First-principles data

Within the RPA on formation and cohesion (on r2SCAN's orbitals), FeGe2 (I4/mcm, No. 140) is found to have a compound formation energy from RPA total energies of 0.02 eV atom⁻¹ and an E_coh (RPA) of 3.96 eV atom⁻¹.
Within the RPA on formation and cohesion (on r2SCAN's orbitals), VMo2C2 (R-3m, No. 166) is found to have a compound formation energy from RPA total energies of -0.25 eV atom⁻¹.
RuO3 (P6322, No. 182) was studied in the RPA on formation and cohesion (on r2SCAN's orbitals), where its compound formation energy from RPA total energies equals -0.63 eV atom⁻¹ and its E_coh (RPA) equals 4.12 eV atom⁻¹.
Within the RPA on formation and cohesion (on r2SCAN's orbitals), Ca2Cu12Zn5 (R-3m, No. 166) is found to have a compound formation energy from RPA total energies of -0.12 eV atom⁻¹ and an E_coh (RPA) of 2.63 eV atom⁻¹.
In experiments on ZrB2 (P6/mmm), the formation enthalpy is -322.59 kJ/mol (298 K). Within the RPA on formation and cohesion (on r2SCAN's orbitals), AlB2-type ZrB2 (P6/mmm) (remark: from hcp Zr) is found to have a compound formation energy from RPA total energies of -1.06 eV atom⁻¹.
Within the RPA on formation and cohesion (on r2SCAN's orbitals), SmCoGa4 (Cmcm, No. 63) (remark: from ferromagnetic hcp Co) is found to have a compound formation energy from RPA total energies of -0.55 eV atom⁻¹.
Within the RPA on formation and cohesion (on r2SCAN's orbitals), Sc6Mg2O (P-3m1, No. 164) is found to have a compound formation energy from RPA total energies of -0.66 eV atom⁻¹ and an E_coh (RPA) of 3.86 eV atom⁻¹.
Within the RPA on formation and cohesion (on r2SCAN's orbitals), NiRhSn4 (I422, No. 97) (remark: from white Sn) is found to have a compound formation energy from RPA total energies of -0.34 eV atom⁻¹.
As measured, AgF (Fm-3m) has a formation enthalpy of -204.6 kJ/mol (298 K) and a cohesive energy of 136 kcal/mol (six-coordinate structure). Within the RPA on formation and cohesion (on r2SCAN's orbitals), B1 AgF is found to have a compound formation energy from RPA total energies of -1.02 eV atom⁻¹ and an E_coh (RPA) of 2.75 eV atom⁻¹.
Fe2Co3 (I4/mmm) was studied in the RPA on formation and cohesion (on r2SCAN's orbitals) (remark: from ferromagnetic hcp Co), where its compound formation energy from RPA total energies equals -0.09 eV atom⁻¹.
BaGe (Cmcm, No. 63) was studied in the RPA on formation and cohesion (on r2SCAN's orbitals), where its compound formation energy from RPA total energies equals -0.66 eV atom⁻¹ and its E_coh (RPA) equals 3.49 eV atom⁻¹.
Measurements on Ni3B (Pnma) find a formation enthalpy of -0.23 eV/atom (orthorhombic, 298 K). Within the RPA on formation and cohesion (on r2SCAN's orbitals), Ni3B (Pnma, No. 62) is found to have a compound formation energy from RPA total energies of -0.17 eV atom⁻¹ and an E_coh (RPA) of 4.76 eV atom⁻¹.